{"compound": "CsTi₂As₂O", "space_group": "Pmmn, No. 59", "method": "r2SCAN", "bulk modulus [GPa]": 26}
{"compound": "BeZn₂Si₃As₆ (101)", "space_group": "Fdd2, No. 43", "method": "r2SCAN", "remark": "may be polar", "surface energy [J/m²]": 0.95}
{"compound": "Cs₂KSiF₇", "space_group": "P4/mbm, No. 127", "method": "r²SCAN+rVV10", "energy of formation [eV per atom]": -3.34}
{"compound": "monoclinic lanthanum orthotantalate (100)", "space_group": "P2₁/c, No. 14", "method": "r2SCAN", "ionization potential [eV]": 6.27}
{"compound": "RbCuTe", "space_group": "P6₃/mmc, No. 194", "method": "r2SCAN", "volume [Å³ per atom]": 31.0}
{"compound": "Cd₅(SH)₂S₃Br₂", "space_group": "P2₁/m, No. 11", "method": "HSE06+D3", "computed band gap [eV]": 2.04}
{"compound": "ThTaMoO₆", "space_group": "Pna2₁, No. 33", "system": "gap: HSE06, wavelength: 589, thickness: 500", "method": "r²SCAN+U+rVV10 with independent particles and HSE06's gap", "spread of the onset of absorption between polarisations [eV]": 0.12, "absorption coefficient at 589 nm [per μm]": 0.00, "limiting solar efficiency of a film 500 nm thick [%]": 4.3, "electronic permittivity by independent particles": 5.06, "Abbe number": 15.8}
{"compound": "Ag₂Pt₂O₇", "space_group": "Fd-3m, No. 227", "method": "r2SCAN", "density [g/cm³]": 9.39, "energy above competing phases [meV/atom]": 12, "cohesive energy [eV/atom]": 3.77, "states at Fermi level [per eV per atom]": 0.28}
{"compound": "Hf₂Nb₃C₂", "space_group": "I4/mmm, No. 139", "method": "r2SCAN", "shear modulus [GPa]": 95, "Young's modulus [GPa]": 246}
{"compound": "BaNi₅Ga₃", "space_group": "Cmme, No. 67", "method": "r2SCAN", "volume [Å³ per atom]": 16.0}
{"compound": "PtGe₃O₈", "space_group": "P-42₁m, No. 113", "method": "PBEsol", "density [g/cm³]": 7.65, "energy above competing phases [meV/atom]": 4}
{"compound": "TaNi (01-12)", "space_group": "R-3m, No. 166", "method": "r2SCAN", "surface energy [J/m²]": 2.81}
{"compound": "LiSr7Ir16O48", "space_group": "Cm", "method": "r2SCAN", "remark": "the magnetic order is undecided", "largest atomic moment [μB]": 0.73, "magnetisation [T]": 0.01, "lead of parallel spins over the best other order [meV per magnetic atom]": -11}
{"compound": "Bi₃SBr₇", "space_group": "P3m1, No. 156", "method": "r²SCAN+D4", "volume [Å³ per atom]": 34.0}
{"compound": "InAsS₄", "space_group": "I-4, No. 82", "method": "r²SCAN+rVV10", "computed band gap [eV]": 2.13}
{"compound": "Mg₉Sb₂AsN₃", "space_group": "Cmmm, No. 65", "method": "r²SCAN+rVV10", "shear modulus [GPa]": 73, "Young's modulus [GPa]": 172}
{"compound": "Cs₂Li₂Ge₄Ta₂O₁₅", "space_group": "R32, No. 155", "method": "r2SCAN", "net moment [μB per atom]": 0.00}
{"compound": "BiRuS", "space_group": "P2₁/c, No. 14", "method": "r2SCAN", "shear modulus [GPa]": 80, "Young's modulus [GPa]": 199}
{"compound": "BaAl₂C₂ (011)", "space_group": "P2₁/m, No. 11", "method": "r2SCAN", "surface energy [J/m²]": 1.00}
{"compound": "CuP₁₅ (001)", "space_group": "P2₁, No. 4", "method": "r2SCAN", "surface energy [J/m²]": 0.13}
{"compound": "Li₂MnFeO₄", "space_group": "Imma, No. 74", "method": "r²SCAN+U", "volume [Å³ per atom]": 9.2}
{"compound": "MgNbO3", "space_group": "R3c", "method": "r2SCAN", "bulk modulus [GPa]": 185}
{"compound": "CsPr5Ru9Ir3Si10Sb2", "space_group": "Pmm2", "method": "r2SCAN", "flatness of the equilibrium shape": 5.35, "share of the equilibrium shape on its main form of face [%]": 73, "mean surface energy of the equilibrium shape [J/m²]": 0.68, "formation energy of a 5 nm particle [eV per atom]": -0.682, "sphericity of the equilibrium shape": 0.60}
{"compound": "Ca2WO5", "space_group": "P21/c", "method": "py-sc-fermi, on r²SCAN's energies with HSE06's band edges", "remark": "or more", "log10 of the dissolved donor atoms per cm³": 21.4}